Simulation summary

Crystal & System & Theory & Remark & Result \\
\hline
wet-etch scission of the Si-Si bond of the Si-rich SiN_x model cluster SiH$_{2}$(NH$_{2}$)-SiH$_{3}$ by HF$_{2}$⁻ & 3 additional explicit water molecules, 1 M etchant, associative mechanism & PBE0-D3(BJ)/SMD//B3LYP-D4 & this method missed its lab check & Gibbs free energy of the reactant complex relative to the separated reactants at 25 °C 29.6 kJ mol⁻¹; Gibbs free energy of the first transition state (Si-F bond formation) relative to the separated reactants at 25 °C 44.7 kJ mol⁻¹; free energy of intermediate 1 (adduct) at 25 °C with respect to the separated reactants -14.1 kJ mol⁻¹; ΔG(separated reactants → transition state 2) for forming the Si–F bond at 25 °C 17.5 kJ mol⁻¹; ΔG of the second intermediate vs. separated reactants (adduct, 25 °C) -6.3 kJ mol⁻¹; ΔG$_{rel}$(TS3) vs. separated reactants, Si-Si dissociation, 25 °C 21.4 kJ mol⁻¹ \\
Si-Si oxidation in the SiF$_{3}$-SiH$_{2}$SiH$_{3}$ silicon cluster model by H$_{2}$O$_{2}$(aq) & 3 extra explicit H2O, [etchant] = 1 M, multistep oxidation pathway & ωB97M-V/SMD//B3LYP-D4 & this method missed its lab check & Gibbs free energy of the reactant complex relative to the separated reactants at 25 °C 25.9 kJ mol⁻¹; Gibbs free energy of the first transition state (Si-O bond formation) relative to the separated reactants at 25 °C 30.4 kJ mol⁻¹; free energy of intermediate 1 (adduct) at 25 °C with respect to the separated reactants 26.0 kJ mol⁻¹; ΔG of the second intermediate vs. separated reactants (adduct, 25 °C) 29.4 kJ mol⁻¹; TS3 ΔG relative to infinitely separated reactants, Si-O bond formation, Si-Si bond cleavage, O-O bond cleavage and H transfer, 25 °C 58.5 kJ mol⁻¹; Gibbs free energy change from the separated reactants to the product complex at 25 °C -511.5 kJ mol⁻¹ \\
Si cluster model SiH(SiH$_{3}$)$_{2}$-H undergoing Si-H oxidation by H$_{2}$O$_{2}$ in water & 4 extra explicit H2O, [etchant] = 1 M, multistep oxidation pathway & LC-ωPBE-D3(BJ)/SMD//B3LYP-D4 & this method missed its lab check & Gibbs free energy of the reactant complex relative to the separated reactants at 25 °C 25.3 kJ mol⁻¹; ΔG of the adduct intermediate with respect to the separate reactants at 25 °C 112.8 kJ mol⁻¹; free energy of the second transition state (formation of the H-O bond with cleavage of the Si-H and O-O bonds) with respect to the isolated reactants at 25 °C 164.9 kJ mol⁻¹; Gibbs free energy change from the separated reactants to the product complex at 25 °C -386.7 kJ mol⁻¹ \\
H$_{3}$O⁺-driven hydrolytic Si–C bond breaking in aqueous solution for Si(OH)$_{3}$–C$_{6}$H$_{5}$, a cluster model of an unexposed or plasma-treated low-k film & 1 M etchant, +3 explicit H2O, direct reaction, no adduct formed & LC-ωPBE-D3(BJ)/SMD//B3LYP-D4 & this method missed its lab check; probably too high, as the hydronium must stay beside the bond & Gibbs free energy of the reactant complex relative to the separated reactants at 25 °C 22.6 kJ mol⁻¹; relative Gibbs free energy of transition state 1 (H transfer, 25 °C, separated reactants = 0) 134.1 kJ mol⁻¹; relative Gibbs energy of the intermediate (bond unbroken, 25 °C, separated reactants = 0) 91.1 kJ mol⁻¹; Gibbs energy of the second transition state relative to the separated reactants (Si-O forms and Si-C breaks, 25 °C) 113.4 kJ/mol; Gibbs free energy change from the separated reactants to the product complex at 25 °C -57.2 kJ mol⁻¹ \\
aqueous cleavage of the Si-O bond of Si(OH)-O at a bridgehead of the cage Si(OSiH2O)3SiH (a cluster model of SiO2) by water (helped by H3PO4) & 3 additional explicit water molecules, 1 M etchant, associative mechanism & ωB97M-V/C-PCM//B3LYP-D4 & this method missed its lab check & Gibbs free energy of the reactant complex relative to the separated reactants at 25 °C 27.3 kJ mol⁻¹; Gibbs free energy difference ΔG at 25 °C of transition state 1 (Si-O formation accompanied by H transfer) with respect to the sum of the isolated reactants 103.5 kJ mol⁻¹; ΔG of the adduct intermediate with respect to the separate reactants at 25 °C 94.8 kJ mol⁻¹; G(TS2) − G(separated reactants) for Si–O bond breaking with H transfer at 25 °C 90.0 kJ mol⁻¹; Gibbs free energy change from the separated reactants to the product complex at 25 °C 27.3 kJ mol⁻¹ \\
aqueous cleavage of the Zn-O bond of Zn(OH)(H2O)2-OZn(OH)(H2O)2 (a cluster model of an oxide of In, Ga, Zn or Sn, such as IGZO or ITO) by acetic acid & explicit solvation by 3 further H2O, 1 mol dm⁻³ etchant, mechanism in which the metal first coordinates the new ligand & ωB97M-V/C-PCM//B3LYP-D4 & this method missed its lab check; includes the metal's uptake of water; the metal may hold too few waters; forms with a further bridge, which can be much lower, were left out & Gibbs free energy of the reactant complex relative to the separated reactants at 25 °C -40.2 kJ mol⁻¹ \\
HCl-mediated Ge–O bond scission in the SiGe model cluster GeH(SiH$_{3}$)$_{2}$-OH in water & with 3 extra water molecules treated explicitly, 1 mol L⁻¹ preassembled etchant, via an associative pathway & ωB97M-V/SMD//B3LYP-D4 & this method missed its lab check & Gibbs free energy of the reactant complex relative to the separated reactants at 25 °C 8.1 kJ mol⁻¹; free energy of activation from the separated reactants to the first transition state at 25 °C (Ge–Cl bond formation with 2 hydrogen transfers) 15.8 kJ mol⁻¹; ΔG of the adduct intermediate with respect to the separate reactants at 25 °C -17.5 kJ mol⁻¹; Gibbs free energy change from the separated reactants to the product complex at 25 °C -17.0 kJ mol⁻¹ \\
reaction of the OH⁻ anion with GaCl$_{2}$(H$_{2}$O)–NHGa(OH)$_{2}$(H$_{2}$O) (model compound for GaN) that cleaves the Ga–N linkage in water & 3 additional explicit water molecules, 1 M etchant, hydrolysis & ωB97M-V/SMD//B3LYP-D4 & this method missed its lab check; includes the metal's uptake of water; the metal may hold too few waters; forms with a further bridge, which can be much lower, were left out & Gibbs free energy of the reactant complex relative to the separated reactants at 25 °C -59.4 kJ mol⁻¹; relative Gibbs free energy of the Ga–N cleavage TS at 25 °C (separated reactants = 0) -0.3 kJ mol⁻¹; Gibbs free energy change from the separated reactants to the product complex at 25 °C -68.7 kJ mol⁻¹ \\
neutral Ge–Si bond hydrolysis in Ge(SiH$_{3}$)(OH)$_{2}$–SiH$_{3}$ (SiGe cluster model) in water & associative mechanism, in pure water, 4 extra water molecules treated explicitly & ωB97M-V/SMD//B3LYP-D4 & this method missed its lab check & Gibbs free energy of the reactant complex relative to the separated reactants at 25 °C 15.3 kJ mol⁻¹; free energy of intermediate 1 (adduct) at 25 °C with respect to the separated reactants 90.3 kJ mol⁻¹; Gibbs free energy of TS2 (Ge–Si bond cleavage) relative to the separated reactants at 25 °C 153.4 kJ mol⁻¹; Gibbs energy of the 2nd intermediate with respect to the infinitely separated reactants at 25 °C (bond ruptured, new group attached to the centre) 149.4 kJ mol⁻¹; Gibbs free energy of TS3 (H transfer) relative to the separated reactants at 25 °C 157.3 kJ mol⁻¹; Gibbs free energy change from the separated reactants to the product complex at 25 °C -13.6 kJ mol⁻¹ \\
cleavage of the Si–Si bond in the Si cluster model Si(OH)$_{3}$-Si(SiH$_{3}$)$_{3}$ by HF in water & 3 additional explicit water molecules, 1 M etchant, associative mechanism & LC-ωPBE-D3(BJ)/SMD//B3LYP-D4 & this method missed its lab check & Gibbs free energy of the reactant complex relative to the separated reactants at 25 °C 17.4 kJ mol⁻¹; Gibbs free energy of the first transition state (Si-F bond formation) relative to the separated reactants at 25 °C 55.3 kJ mol⁻¹; free energy of intermediate 1 (adduct) at 25 °C with respect to the separated reactants 53.0 kJ mol⁻¹; free energy of the Si–Si cleavage transition state TS2 at 25 °C relative to the reactants at infinite separation 70.6 kJ mol⁻¹; Gibbs energy of the 2nd intermediate with respect to the infinitely separated reactants at 25 °C (bond ruptured, new group attached to the centre) 49.3 kJ mol⁻¹; Gibbs free energy change from the separated reactants to the product complex at 25 °C -85.4 kJ mol⁻¹ \\
oxidation of the Si–Ge bond in SiGe (modeled as a SiH(GeH$_{3}$)$_{2}$-GeH$_{3}$ cluster) by H$_{2}$O$_{2}$ together with F⁻ in aqueous solution & +3 explicit H2O, [preassociated etchant] = 1 M, stepwise oxidation & ωB97M-V/C-PCM//B3LYP-D4 & this method missed its lab check & Gibbs free energy of the reactant complex relative to the separated reactants at 25 °C 36.6 kJ mol⁻¹; free energy of activation from the separated reactants to the first transition state at 25 °C (Si–O bond formation with 2 hydrogen transfers) 76.6 kJ mol⁻¹; ΔG of the adduct intermediate with respect to the separate reactants at 25 °C 67.1 kJ mol⁻¹; relative free energy ΔG of transition state 2 (H transfer accompanying Ge–O formation and rupture of Si–Ge and O–O) at 25 °C with the separated reactants taken as zero 97.0 kJ mol⁻¹; Gibbs free energy change from the separated reactants to the product complex at 25 °C -373.3 kJ mol⁻¹ \\
aqueous cleavage of the Si-O bond of SiF-O at a corner of the prism Si6O9, on the edge between its two triangles, whose other corners bear H (a cluster model of SiO2) by acid hydrolysis with H3O⁺ & 3 additional explicit water molecules, 1 M etchant, associative mechanism & PBE0-D3(BJ)/SMD//B3LYP-D4 & this method missed its lab check; probably too high, as the hydronium must stay beside the bond & Gibbs free energy of the reactant complex relative to the separated reactants at 25 °C 32.5 kJ mol⁻¹; Gibbs free energy of the first transition state (Si-O bond formation) relative to the separated reactants at 25 °C 73.8 kJ mol⁻¹; free energy of intermediate 1 (adduct) at 25 °C with respect to the separated reactants 69.2 kJ mol⁻¹; ΔG(separated reactants → transition state 2) for forming the Si–O bond at 25 °C 97.4 kJ mol⁻¹; ΔG of the second intermediate vs. separated reactants (adduct, 25 °C) 93.0 kJ mol⁻¹; relative Gibbs energy of intermediate 3 (adduct, 25 °C, separated reactants = 0) 104.4 kJ mol⁻¹ \\
aqueous oxidation of the Si-Sb bond of Si(OH)3-SbH2 (a cluster model of antimony-doped silicon) by H2O2 & 3 extra explicit H2O, [etchant] = 1 M, multistep oxidation pathway & r²SCAN-D4/SMD//B3LYP-D4 & this method missed its lab check & Gibbs free energy of the reactant complex relative to the separated reactants at 25 °C 11.1 kJ mol⁻¹; ΔG of the adduct intermediate with respect to the separate reactants at 25 °C 53.0 kJ mol⁻¹; relative free energy ΔG of transition state 2 (H transfer accompanying Sb–O formation and rupture of Si–Sb and O–O) at 25 °C with the separated reactants taken as zero 50.3 kJ mol⁻¹; Gibbs free energy change from the separated reactants to the product complex at 25 °C -420.1 kJ mol⁻¹ \\
Si-N bond breaking in silicon nitride (modeled by the cluster Si(NH$_{2}$)$_{2}$(OH)-N(SiH$_{3}$)$_{2}$) by an aqueous etchant of HF plus H$_{3}$PO$_{4}$ & with 3 extra water molecules treated explicitly, 1 mol L⁻¹ preassembled etchant, via an associative pathway & ωB97M-V/SMD//B3LYP-D4 & this method missed its lab check & Gibbs free energy of the reactant complex relative to the separated reactants at 25 °C 4.1 kJ mol⁻¹; free energy of intermediate 1 (adduct) at 25 °C with respect to the separated reactants -23.6 kJ mol⁻¹; Gibbs free energy of TS2 (2 H transfers) relative to the separated reactants at 25 °C 0.3 kJ mol⁻¹; ΔG of the second intermediate vs. separated reactants (adduct, 25 °C) -60.0 kJ mol⁻¹; free energy of TS3 with respect to the isolated reactants at 25 °C for Si–F bond formation with 2 hydrogen transfers -17.2 kJ mol⁻¹; relative Gibbs energy of intermediate 3 (adduct, 25 °C, separated reactants = 0) -95.9 kJ mol⁻¹ \\
the aqueous cleavage of the Si-H bond of SiH2(SiH3)-H (a cluster model of silicon) by NH2O⁻ & 3 further explicit waters, etchant at 1 mol/L, associative path & ωB97M-V/SMD//B3LYP-D4 & this method missed its lab check & Gibbs free energy of the reactant complex relative to the separated reactants at 25 °C 19.9 kJ mol⁻¹; Gibbs free energy of the first transition state (Si-O bond formation) relative to the separated reactants at 25 °C 32.4 kJ mol⁻¹; ΔG of the adduct intermediate with respect to the separate reactants at 25 °C 6.7 kJ mol⁻¹; Gibbs free energy of TS2 (Si–H bond cleavage with H transfer) relative to the separated reactants at 25 °C 67.2 kJ mol⁻¹; Gibbs free energy change from the separated reactants to the product complex at 25 °C -57.0 kJ mol⁻¹ \\
aqueous cleavage of the Si-H bond in SiH$_{2}$(NH$_{2}$)-H (cluster model of H-rich nitride or polysilazane) by OH⁻ & 3 additional explicit water molecules, 1 M etchant, associative mechanism & ωB97M-V/SMD//B3LYP-D4 & this method missed its lab check & Gibbs free energy of the reactant complex relative to the separated reactants at 25 °C 30.5 kJ mol⁻¹; Gibbs free energy of the first transition state (Si-O bond formation) relative to the separated reactants at 25 °C 45.0 kJ mol⁻¹; free energy of intermediate 1 (adduct) at 25 °C with respect to the separated reactants 21.4 kJ mol⁻¹; relative Gibbs energy of TS2 (hydrogen transfer, 25 °C, separated reactants as zero) 39.4 kJ mol⁻¹; ΔG of the second intermediate vs. separated reactants (adduct, 25 °C) 9.4 kJ mol⁻¹; G(TS3, Si-O forming) − G(separated reactants) at 25 °C 40.7 kJ mol⁻¹ \\
H$_{3}$PO$_{4}$-mediated Al–N bond scission in the AlN model cluster Al(OH)$_{2}$(H$_{2}$O)-NH$_{2}$ in water & explicit solvation by 3 further H2O, 1 mol dm⁻³ etchant, mechanism in which the metal first coordinates the new ligand & ωB97M-V/SMD//B3LYP-D4 & this method missed its lab check; includes the metal's uptake of water; the metal may hold too few waters & Gibbs free energy of the reactant complex relative to the separated reactants at 25 °C -13.2 kJ mol⁻¹; Gibbs free energy of the first transition state (Al-O bond formation) relative to the separated reactants at 25 °C 16.4 kJ mol⁻¹; G(intermediate) − G(separated reactants) at 25 °C (bond intact, new non-aqua ligand on the metal) -42.8 kJ mol⁻¹; G(TS2) − G(separated reactants) for Al–N bond breaking with H transfer at 25 °C 0.6 kJ mol⁻¹; Gibbs free energy change from the separated reactants to the product complex at 25 °C -39.9 kJ mol⁻¹ \\
aqueous hydrolytic cleavage of the B-O linkage of the anion [BF$_{3}$-OSiH$_{3}$]⁻ (model of BSG) & extra explicit H2O: 3, medium: pure water, mechanism: direct with no adduct & r²SCAN-D4/SMD//B3LYP-D4 & this method missed its lab check & Gibbs free energy of the reactant complex relative to the separated reactants at 25 °C 9.2 kJ mol⁻¹; Gibbs energy of the transition state relative to the separated reactants (B-O forms and B-O breaks, 25 °C) 147.1 kJ/mol; Gibbs free energy change from the separated reactants to the product complex at 25 °C 19.3 kJ mol⁻¹ \\
HF-mediated Si–O bond scission in the SiO$_{2}$ model cluster SiF$_{3}$-OSi(OH)$_{3}$ in water & no added explicit waters, c(etchant) = 1 mol dm⁻³, via an associative pathway & ωB97M-V/C-PCM//B3LYP-D4 & this method missed its lab check & Gibbs free energy of the reactant complex relative to the separated reactants at 25 °C 10.5 kJ mol⁻¹; Gibbs free energy difference ΔG at 25 °C of transition state 1 (Si-F formation accompanied by H transfer) with respect to the sum of the isolated reactants 105.2 kJ mol⁻¹; ΔG of the adduct intermediate with respect to the separate reactants at 25 °C 21.2 kJ mol⁻¹; Gibbs free energy change from the separated reactants to the product complex at 25 °C 20.7 kJ mol⁻¹ \\
aqueous cleavage of the Ge-Ge bond of Ge(OH)2-Ge on an edge of a ten-atom cage cut from germanium and capped with H, as on a (100) face (a cluster model of germanium) by HF2⁻ & 3 additional explicit water molecules, 1 M etchant, associative mechanism & PBE0-D3(BJ)/SMD//B3LYP-D4 & this method missed its lab check & Gibbs free energy of the reactant complex relative to the separated reactants at 25 °C 16.3 kJ mol⁻¹; Gibbs free energy difference ΔG at 25 °C of transition state 1 (Ge-F formation accompanied by H transfer) with respect to the sum of the isolated reactants 51.8 kJ mol⁻¹; free energy of intermediate 1 (adduct) at 25 °C with respect to the separated reactants 44.9 kJ mol⁻¹; Gibbs energy ΔG of the second TS (germanium–germanium bond cleavage and hydrogen transfer) relative to the separate reactants at 25 °C 106.9 kJ mol⁻¹; Gibbs energy of the 2nd intermediate with respect to the infinitely separated reactants at 25 °C (bond ruptured, new group attached to the centre) 97.8 kJ mol⁻¹; free energy at 25 °C of the third activated complex (2 hydrogen transfers) with the separated reactants taken as zero 113.1 kJ mol⁻¹ \\
aqueous cleavage of the Si-C bond of Si(OH)2F-CH2SiH3 (a cluster model of SiC or SiCO) by water (helped by NH3) & 3 additional explicit water molecules, 1 M etchant, associative mechanism & ωB97M-V/SMD//B3LYP-D4 & this method missed its lab check & Gibbs free energy of the reactant complex relative to the separated reactants at 25 °C 15.5 kJ mol⁻¹; Gibbs free energy difference ΔG at 25 °C of transition state 1 (Si-O formation accompanied by H transfer) with respect to the sum of the isolated reactants 49.2 kJ mol⁻¹; ΔG of the adduct intermediate with respect to the separate reactants at 25 °C 30.4 kJ mol⁻¹; Gibbs free energy of TS2 (Si–C bond cleavage with H transfer) relative to the separated reactants at 25 °C 127.7 kJ mol⁻¹; Gibbs free energy change from the separated reactants to the product complex at 25 °C -68.5 kJ mol⁻¹ \\
the aqueous cleavage of the Si-O bond of Si(CH3)F2-OSiH3 (a cluster model of a low-k organosilicate) by F⁻ & 3 further explicit waters, etchant at 1 mol/L, associative path & PBE0-D3(BJ)/SMD//B3LYP-D4 & this method missed its lab check & Gibbs free energy of the reactant complex relative to the separated reactants at 25 °C 32.8 kJ mol⁻¹; Gibbs free energy of the first transition state (Si-F bond formation) relative to the separated reactants at 25 °C 37.8 kJ mol⁻¹; ΔG of the adduct intermediate with respect to the separate reactants at 25 °C 21.9 kJ mol⁻¹; Gibbs free energy change from the separated reactants to the product complex at 25 °C 29.8 kJ mol⁻¹ \\
Si–Ge bond cleavage in SiH$_{2}$(GeH$_{3}$)-GeH$_{3}$ (a cluster model of SiGe) by F⁻ in aqueous solution & 2 additional explicit water molecules, 1 M etchant, associative mechanism & PBE0-D3(BJ)/SMD//B3LYP-D4 & this method missed its lab check & Gibbs free energy of the reactant complex relative to the separated reactants at 25 °C 34.3 kJ mol⁻¹; Gibbs free energy of the first transition state (Si-F bond formation) relative to the separated reactants at 25 °C 58.9 kJ mol⁻¹; free energy of intermediate 1 (adduct) at 25 °C with respect to the separated reactants 33.8 kJ mol⁻¹; Gibbs energy of the 2nd intermediate with respect to the infinitely separated reactants at 25 °C (bond ruptured, new group attached to the centre) 68.4 kJ mol⁻¹; Gibbs free energy change ΔG from the free reactants to the 3rd intermediate (bond broken, central atom bearing a new group) at 25 °C 67.1 kJ mol⁻¹; relative Gibbs energy of TS4 (hydrogen transfer, 25 °C, separated reactants taken as zero) 73.1 kJ mol⁻¹ \\
the aqueous cleavage of the In-As bond of In(OH)2(H2O)-AsH2 (a cluster model of InAs) by acid hydrolysis with H3O⁺ & 2 further explicit waters, etchant at 1 mol/L, hydrolysis & LC-ωPBE-D3(BJ)/SMD//B3LYP-D4 & this method missed its lab check; includes the metal's uptake of water; the metal may hold too few waters & Gibbs free energy of the reactant complex relative to the separated reactants at 25 °C -46.1 kJ mol⁻¹; ΔG‡(TS1) vs. separated reactants, 3 H transfers, 25 °C 35.8 kJ mol⁻¹; ΔG(intermediate) vs. separated reactants (bond intact, no new ligand on the metal except H2O, 25 °C) -15.9 kJ mol⁻¹; Gibbs free energy of TS2 (In–As bond cleavage) relative to the separated reactants at 25 °C 8.8 kJ mol⁻¹; Gibbs free energy change from the separated reactants to the product complex at 25 °C -6.9 kJ mol⁻¹ \\
the aqueous cleavage of the Si-Si bond of Si(SiH3)(OH)2-SiH3 (a cluster model of silicon) by F⁻ & 4 further explicit waters, etchant at 1 mol/L, associative path & ωB97M-V/SMD//B3LYP-D4 & this method missed its lab check & Gibbs free energy of the reactant complex relative to the separated reactants at 25 °C 9.5 kJ mol⁻¹; Gibbs free energy of the first transition state (Si-F bond formation) relative to the separated reactants at 25 °C 38.5 kJ mol⁻¹; free energy of intermediate 1 (adduct) at 25 °C with respect to the separated reactants 21.0 kJ mol⁻¹; free energy of the Si–Si cleavage transition state TS2 at 25 °C relative to the reactants at infinite separation 35.0 kJ mol⁻¹; Gibbs energy of the 2nd intermediate with respect to the infinitely separated reactants at 25 °C (bond ruptured, new group attached to the centre) 18.5 kJ mol⁻¹; Gibbs free energy change from the separated reactants to the product complex at 25 °C -89.2 kJ mol⁻¹ \\
germanium–germanium bond cleavage of Ge(GeH$_{3}$)$_{2}$(OH)–GeH$_{3}$ by acid hydrolysis with H$_{3}$O⁺ in water, modelling germanium & 1 M etchant, +3 explicit H2O, direct reaction, no adduct formed & ωB97M-V/SMD//B3LYP-D4 & this method missed its lab check; probably too high, as the hydronium must stay beside the bond & Gibbs free energy of the reactant complex relative to the separated reactants at 25 °C 13.8 kJ mol⁻¹; relative free energy of the transition state with respect to the separated reactants, Ge-O forms, Ge-Ge breaks and H transfers, 25 °C 163.7 kJ mol⁻¹; Gibbs free energy change from the separated reactants to the product complex at 25 °C 22.6 kJ mol⁻¹ \\
HF-mediated Ga–O bond scission in the Ga$_{2}$O$_{3}$ model cluster Ga(OH)F(H$_{2}$O)-OGa(OH)$_{2}$(H$_{2}$O) in water & explicit solvation by 3 further H2O, 1 mol dm⁻³ etchant, mechanism in which the metal first coordinates the new ligand & ωB97M-V/SMD//B3LYP-D4 & this method missed its lab check; includes the metal's uptake of water; the metal may hold too few waters; forms with a further bridge, which can be much lower, were left out & Gibbs free energy of the reactant complex relative to the separated reactants at 25 °C -28.7 kJ mol⁻¹; Gibbs free energy difference ΔG at 25 °C of transition state 1 (Ga-F formation accompanied by H transfer) with respect to the sum of the isolated reactants 4.5 kJ mol⁻¹; Gibbs free energy change from the separated reactants to the product complex at 25 °C -29.3 kJ mol⁻¹ \\
reaction of the OH⁻ anion with Ge(OH)$_{3}$–OGe(OH)$_{3}$ (model compound for GeO$_{2}$) that cleaves the Ge–O linkage in water & 4 additional explicit water molecules, 1 M etchant, associative mechanism & LC-ωPBE-D3(BJ)/SMD//B3LYP-D4 & this method missed its lab check & Gibbs free energy of the reactant complex relative to the separated reactants at 25 °C -20.1 kJ mol⁻¹; Gibbs free energy difference ΔG at 25 °C of transition state 1 (Ge-O formation accompanied by H transfer) with respect to the sum of the isolated reactants -7.0 kJ mol⁻¹; ΔG of the adduct intermediate with respect to the separate reactants at 25 °C -26.3 kJ mol⁻¹; Gibbs free energy of TS2 (Ge–O bond cleavage) relative to the separated reactants at 25 °C 9.6 kJ mol⁻¹; Gibbs free energy change from the separated reactants to the product complex at 25 °C -20.3 kJ mol⁻¹ \\
cleavage of Si-O in Si(C$_{6}$H$_{5}$)(OH)$_{2}$-OSiH$_{3}$(aq) under acid hydrolysis by H$_{3}$O⁺, cluster model of a low-k dielectric film or silane monolayer & 3 additional explicit water molecules, 1 M etchant, associative mechanism & r²SCAN-D4/SMD//B3LYP-D4 & this method missed its lab check; probably too high, as the hydronium must stay beside the bond & Gibbs free energy of the reactant complex relative to the separated reactants at 25 °C 23.8 kJ mol⁻¹; Gibbs free energy difference ΔG at 25 °C of transition state 1 (Si-O formation accompanied by H transfer) with respect to the sum of the isolated reactants 77.0 kJ mol⁻¹; ΔG of the adduct intermediate with respect to the separate reactants at 25 °C 76.5 kJ mol⁻¹; G(TS2) − G(separated reactants) for Si–O bond breaking with H transfer at 25 °C 74.0 kJ mol⁻¹; Gibbs free energy change from the separated reactants to the product complex at 25 °C 43.8 kJ mol⁻¹ \\
Si–Si bond cleavage in SiH(SiH$_{3}$)F-SiH$_{3}$ (a cluster model of silicon) via acid hydrolysis with aqueous H$_{3}$O⁺ & 3 additional explicit water molecules, 1 M etchant, associative mechanism & PBE0-D3(BJ)/SMD//B3LYP-D4 & this method missed its lab check; probably too high, as the hydronium must stay beside the bond & Gibbs free energy of the reactant complex relative to the separated reactants at 25 °C 35.6 kJ mol⁻¹; ΔG of the adduct intermediate with respect to the separate reactants at 25 °C 64.0 kJ mol⁻¹; G(TS2) − G(separated reactants) for Si–Si breaking with 2 H transfers at 25 °C 154.0 kJ mol⁻¹; Gibbs free energy change from the separated reactants to the product complex at 25 °C -39.9 kJ mol⁻¹ \\
H$_{3}$PO$_{4}$-mediated Si–O bond scission in the SiO$_{2}$ model cluster SiF$_{3}$-OSi(OH)$_{3}$ in water & 6 additional explicit water molecules, 1 M etchant, associative mechanism & ωB97M-V/C-PCM//B3LYP-D4 & this method missed its lab check & Gibbs free energy of the reactant complex relative to the separated reactants at 25 °C 24.2 kJ mol⁻¹; free energy of intermediate 1 (adduct) at 25 °C with respect to the separated reactants 25.8 kJ mol⁻¹; ΔG(separated reactants → transition state 2) for forming the Si–O bond at 25 °C 44.3 kJ mol⁻¹; ΔG of the second intermediate vs. separated reactants (adduct, 25 °C) 22.2 kJ mol⁻¹; Gibbs free energy of TS3 (H transfer) relative to the separated reactants at 25 °C 48.8 kJ mol⁻¹; relative Gibbs energy of intermediate 3 (adduct, 25 °C, separated reactants = 0) 31.6 kJ mol⁻¹ \\
the aqueous cleavage of the Si-O bond of Si(OH)-O at a corner of the cube Si8O12, whose other corners bear H (a cluster model of SiO2) by F⁻ & 3 further explicit waters, etchant at 1 mol/L, associative path & PBE0-D3(BJ)/SMD//B3LYP-D4 & this method missed its lab check & Gibbs free energy of the reactant complex relative to the separated reactants at 25 °C 17.5 kJ mol⁻¹; Gibbs free energy of the first transition state (Si-F bond formation) relative to the separated reactants at 25 °C 51.6 kJ mol⁻¹; ΔG of the adduct intermediate with respect to the separate reactants at 25 °C 31.0 kJ mol⁻¹ \\